Calculated properties

Mg2SSe (P-4m2, tetragonal) (+0.8% strain applied along the [001] axis) was studied in DFT-LDA, where its strain energy equals 0.124 meV/atom and its longitudinal stress in uniaxial tension (+) or compression (−) equals 0.209 GPa. MgSnGe2Sb4 (Cm) (+1.5% uniaxial strain along [010]) was studied in MACE-MPA-0 (machine-learned potential), where its strain energy equals 1.128 meV/atom and its longitudinal stress in uniaxial tension (+) or compression (−) equals 0.877 GPa. Within PET-OMat-S (machine-learned potential), perovskite KZnF3 (-0.75% strain applied along the [001] axis) is found to have a strain energy of 0.249 meV/atom and a longitudinal stress in uniaxial tension (+) or compression (−) of -0.738 GPa. GeSi5 (P3m1, trigonal) (+1% strain applied along the [0001] axis) was studied in Tersoff (force field), where its strain energy equals 1.045 meV/atom and its longitudinal stress in uniaxial tension (+) or compression (−) equals 1.642 GPa. Within GFN1-xTB (tight binding), WMoS3Se (P3m1, trigonal) (biaxially strained by +3% in the (0001) plane) is found to have a strain energy of 19.16 meV/atom and a mean in-plane stress σ∥ (positive = tensile) of 5.527 GPa. Within PET-OMat-S (machine-learned potential), intermetallic Ru2Ir5Co5 (P3m1, trigonal) (biaxially strained by -1.5% in the (0001) plane) is found to have a strain energy of 10.07 meV/atom and a mean in-plane stress σ∥ (positive = tensile) of -8.452 GPa. intermetallic Cu3Au5 (I4/mmm, tetragonal) (-0.8% strain applied along the [110] axis) was studied in EAM (force field), where its strain energy equals 0.189 meV/atom and its longitudinal stress in uniaxial tension (+) or compression (−) equals -0.520 GPa. Within PET-OMAD-S (machine-learned potential), otavite (CdCO3) (biaxially strained by +0.75% in the (10-10) plane) is found to have a strain energy of 0.493 meV/atom and a mean in-plane stress σ∥ (positive = tensile) of 0.941 GPa. Sc2InGaO6 (R3) (+3% shear strain between [0001] and [11-20]) was studied in GGA-PBEsol, where its strain energy equals 2.445 meV/atom and its τ_shear equals 2.307 GPa. CdZnS2 (cadmium zinc sulfide) (P-4m2, tetragonal) (biaxially strained by +1% in the (110) plane, cell otherwise fixed) was studied in Stillinger-Weber (force field), where its strain energy equals 2.131 meV/atom and its mean in-plane stress σ∥ (positive = tensile) equals 1.494 GPa. Within GGA-PBEsol, InAlN2 (indium aluminum nitride) (Cm, monoclinic) (-2.25% [010] uniaxial strain, lateral dimensions fixed) is found to have a strain energy of 6.009 meV/atom and a longitudinal stress in uniaxial tension (+) or compression (−) of -6.572 GPa. NiSi2 (Fm-3m) (+1.5% biaxial strain in the (001) plane, other dimensions held) was studied in GFN1-xTB (tight binding), where its strain energy equals 4.092 meV/atom and its mean in-plane stress σ∥ (positive = tensile) equals 2.706 GPa. TiSiO4 (I41md, tetragonal) (biaxially strained by +0.75% in the (100) plane) was studied in rigid-ion Morse (force field), where its strain energy equals 1.831 meV/atom and its mean in-plane stress σ∥ (positive = tensile) equals 4.096 GPa. InAlGa2S6 (Cm) (+0.75% uniaxial strain along [010]) was studied in GGA-PBEsol, where its strain energy equals 0.352 meV/atom and its longitudinal stress in uniaxial tension (+) or compression (−) equals 0.814 GPa. Within rigid-ion Morse (force field), MgZn2O3 (magnesium zinc oxide) (Cmc21, orthorhombic) (biaxially strained by +3% in the (001) plane, cell otherwise fixed) is found to have a strain energy of 19.96 meV/atom and a mean in-plane stress σ∥ (positive = tensile) of 8.412 GPa. Within PET-MAD-S 1.6 (machine-learned potential), WP2 (tungsten phosphide) (C2/m, monoclinic) (+2.4% strain applied along the [001] axis) is found to have a strain energy of 6.611 meV/atom and a longitudinal stress in uniaxial tension (+) or compression (−) of 6.081 GPa. Within rigid-ion Morse (force field), akimotoite (MgSiO3) (R-3) (-1.5% biaxial strain in the (0001) plane) is found to have a strain energy of 6.510 meV/atom and a mean in-plane stress σ∥ (positive = tensile) of -7.747 GPa. B2 FeAl (-1% strain applied along the [001] axis) was studied in MACE-MPA-0 (machine-learned potential), where its strain energy equals 0.483 meV/atom and its longitudinal stress in uniaxial tension (+) or compression (−) equals -1.392 GPa. TaC (F-43m) (+2.25% shear strain between [001] and [110]) was studied in PET-MAD-S 1.6 (machine-learned potential), where its strain energy equals 1.886 meV/atom and its τ_shear equals 1.928 GPa. Within SevenNet-l3i5 (machine-learned potential), TaVTe8 (P422) (+2.4% biaxial strain in the (110) plane) is found to have a strain energy of 3.793 meV/atom and a mean in-plane stress σ∥ (positive = tensile) of 0.758 GPa. Within SevenNet-0 (machine-learned potential), PbGe4Se3Te2 (R3m, rhombohedral) (biaxially strained by +2.4% in the (0001) plane) is found to have a strain energy of 6.642 meV/atom and a mean in-plane stress σ∥ (positive = tensile) of 1.631 GPa. Hg4S2TeSe (P-4m2, tetragonal) (biaxially strained by +1.2% in the (110) plane) was studied in Stillinger-Weber (force field), where its strain energy equals 1.589 meV/atom and its mean in-plane stress σ∥ (positive = tensile) equals 0.756 GPa. FeNiB (iron nickel boride) (Ima2, orthorhombic) (+1.2% strain applied along the [010] axis) was studied in PET-OMat-S (machine-learned potential), where its strain energy equals 1.141 meV/atom and its longitudinal stress in uniaxial tension (+) or compression (−) equals 3.328 GPa. Within PET-MAD-S 1.6 (machine-learned potential), TaNbO5 (tantalum niobium oxide) (Pm, monoclinic) (+2% strain applied along the [100] axis) is found to have a strain energy of 2.848 meV/atom and a longitudinal stress in uniaxial tension (+) or compression (−) of 3.199 GPa. Within PET-MAD-S 1.6 (machine-learned potential), fluorite-type CoSi2 (Fm-3m, cubic) (-3% [111] uniaxial strain, lateral dimensions fixed) is found to have a strain energy of 10.65 meV/atom and a longitudinal stress in uniaxial tension (+) or compression (−) of -9.512 GPa. Within GGA-PBEsol, MgZn5O6 (magnesium zinc oxide) (P3m1, trigonal) (+3% [1-100] uniaxial strain, lateral dimensions fixed) is found to have a strain energy of 6.418 meV/atom and a longitudinal stress in uniaxial tension (+) or compression (−) of 5.908 GPa. Within PET-MAD-S 1.6+D3(BJ) (machine-learned potential), Li2SiO3 (Cmc21) (-3.6% biaxial strain in the (001) plane, other dimensions held) is found to have a strain energy of 18.33 meV/atom and a mean in-plane stress σ∥ (positive = tensile) of -9.256 GPa. PtPd2NiSi4 (platinum palladium nickel silicide) (Pm, monoclinic) (biaxially strained by -2.4% in the (001) plane) was studied in PET-OMat-S (machine-learned potential), where its strain energy equals 11.04 meV/atom and its mean in-plane stress σ∥ (positive = tensile) equals -5.252 GPa. Within GGA-PBEsol, Ba2ZrSnO6 (barium zirconium tin oxide) (P4/mmm, tetragonal) (+3% strain applied along the [001] axis) is found to have a strain energy of 9.485 meV/atom and a longitudinal stress in uniaxial tension (+) or compression (−) of 7.002 GPa. Within PBE+D3(BJ), InSe (indium selenide) (R3m, rhombohedral) (biaxially strained by +1.5% in the (0001) plane) is found to have a strain energy of 2.563 meV/atom and a mean in-plane stress σ∥ (positive = tensile) of 1.067 GPa. Ca2OsH6 (calcium osmium hydride) (Fm-3m, cubic) (biaxially strained by +2% in the (110) plane, cell otherwise fixed) was studied in MACE-MPA-0 (machine-learned potential), where its strain energy equals 3.960 meV/atom and its mean in-plane stress σ∥ (positive = tensile) equals 2.919 GPa. Au2Pb (Fd-3m) (+3.6% biaxial strain in the (110) plane) was studied in SCAN, where its strain energy equals 15.40 meV/atom and its mean in-plane stress σ∥ (positive = tensile) equals 3.361 GPa.